Calculated properties

Rb3Bi2I6Br3 (11-1) (P2_1/c) by r2SCAN+rVV10 → surface energy γ 0.2 J/m2
Sc3PbB (Pm-3m), (310) surface by r2SCAN+rVV10 → surface energy γ 1.8 J/m2
Be2Ge2AsP3 (001) (C2) by r2SCAN+rVV10 → surface energy γ 1.2 J/m2
W5Ge3 (100) (I4/mcm) by r²SCAN → surface energy γ 1.5 J/m2
Y2Si3O3N4 (P-421m), (201) surface by r²SCAN → surface energy γ 1.8 J/m2
TlAs (401) (C2/m) by RPBE → surface energy γ 0.0 J/m2
GeSiS4 (P21/c), (100) surface by r²SCAN → surface energy γ 0.0 J/m2
Sr3Rh4Sn4 (611) (I-43m) by r²SCAN → surface energy γ 1.1 J/m2
Ti3Mo3B4 (131) (Amm2) by r²SCAN → surface energy γ 3.1 J/m2
Ruddlesden-Popper Ca2MnO4 (001) (I4_1/acd) by r²SCAN → surface energy γ 0.9 J/m2
Cu2ZnIn2S5 (112) (I-42d) by r2SCAN+rVV10 (remark: may be polar) → surface energy γ 0.7 J/m2
LiCaSb (001) (Pnma) by r²SCAN → surface energy γ 0.7 J/m2
LiBi4Cu3W8O32 (013) (P-1) by r²SCAN → surface energy γ 0.5 J/m2
MoBe4 (I4/mmm), (101) surface by r²SCAN → surface energy γ 2.6 J/m2
CoZr15O32 (100) (P1) by r²SCAN → surface energy γ 1.3 J/m2
Ni7Si (100) (Fm-3m) by r²SCAN → surface energy γ 2.5 J/m2
Y2CoAl4Ge2 (001) (I4/mmm), without spin polarization by r²SCAN → surface energy γ 1.0 J/m2
Bi5O2S5 (201) (C2/m) by r²SCAN (remark: perhaps lowered by a distortion) → surface energy γ 0.2 J/m2
Ta3C (10-17) (R-3m) by r²SCAN → surface energy γ 2.9 J/m2
Ca4Al2Si2O11 (20-1) (C2) by r²SCAN → surface energy γ 1.0 J/m2
PrIn2Bi (110) (P4/mmm) by r²SCAN → surface energy γ 0.6 J/m2
PbLa2O2 (I4/mmm), (101) surface by r²SCAN (remark: perhaps lowered by a distortion) → surface energy γ 0.7 J/m2
Cs2BaNb2O7 (100) (Fmm2) by r²SCAN → surface energy γ 0.1 J/m2
Hg8Bi (111) (P-1) by r²SCAN → surface energy γ 0.2 J/m2
Fe5Al6 (Immm), (001) surface by r²SCAN → surface energy γ 1.9 J/m2
PdBi (10-12) (P6_3/mmc) by r²SCAN → surface energy γ 0.8 J/m2
ZrZn2Ge2 (111) (Cmcm) by r²SCAN → surface energy γ 1.1 J/m2
CsSbI4 (24-1) (C2/c) by r2SCAN+rVV10 → surface energy γ 0.2 J/m2
La3Au4 (40-41) (R-3) by r²SCAN (remark: perhaps lowered by a distortion) → surface energy γ 1.0 J/m2
HfZr (11-20) (P-6m2) by DFT-LDA → surface energy γ 2.0 J/m2
Ca3Al3SbSi2O14 (10-10) (P321) by r²SCAN → surface energy γ 1.2 J/m2
Zr3Fe2Si3 (010) (Cmcm) by r²SCAN → surface energy γ 1.7 J/m2